First-principles data

With r²SCAN+rVV10, we obtain for the etch step (*O)3SiF + HF(g) + H2O(g) → (*O)2SiF2 + *OH + H2O(g) (HF breaking the Si-O back bond, with H2O as the proton's relay; biaxially strained by +4%) on OH-terminated α-cristobalite SiO₂(101) (4.9 single silanols/nm²) (surface area of 1.76 nm² per cell) a lower bound on the transition state's imaginary frequency of 80 cm-1. With r²SCAN+rVV10, we obtain for the etch step (*Si)GeH(OH)2 → *Si(OH) + GeH(OH)(g) (GeH(OH) leaving) on (111)-oriented silicon in which every top surface atom carries one H atom (simulation cell of 1.15 nm²) (remark: so low a frequency is only rough) a lower bound on the transition state's imaginary frequency of 189 cm-1. With r²SCAN+rVV10, we obtain for the etch step (*N)3SiF + HCl(g) → (*N)2SiClF + *NH (HCl breaking the Si-N back bond) on a-Si₃N₄ with 4.3 NH₂/nm² and 4.3 NH/nm² (Si center, neighbors before reaction F (1.61 Å), N (1.74 Å), N (1.74 Å) and N (1.75 Å), scission of the 1.74 Å bond, 1.16 nm² cell) (remark: one patch of a glass that a learned potential made; one site of one small amorphous model; the saddle covers only a later part of the step; the surface is metastable, as it has a lower form; so low a frequency is only rough) a lower bound on the transition state's imaginary frequency of 156 cm-1. With r²SCAN+rVV10, we obtain for the etch step (*Ge)(*GeH)2GeF + HF(g) + HF(g) → (*Ge)(*GeH)GeF2 + *GeH2 + HF(g) (HF breaking the Ge-Ge chain bond, with a second HF as the proton's relay) on (110)-oriented germanium in which every top surface atom carries one H atom (simulation cell of 1.36 nm²) a lower bound on the transition state's imaginary frequency of 877 cm-1. With r²SCAN+rVV10, we obtain for the etch step (*Ge)(*Si)(*SiCl)GeCl + Cl2(g) → (*Si)(*SiCl)GeCl2 + *GeCl (Cl2 breaking the Ge-Ge back bond) on Si₀.₅Ge₀.₅(100)-2×1 with one Cl saturating the dangling bond of each dimer atom (at the Ge that starts bonded to Cl at 2.16, Si at 2.40, Si at 2.47 and Ge at 2.44 Å, whose 2.44 Å bond breaks, 1.22 nm² cell) (remark: one random arrangement of the alloy; so low a frequency is only rough) a lower bound on the transition state's imaginary frequency of 129 cm-1.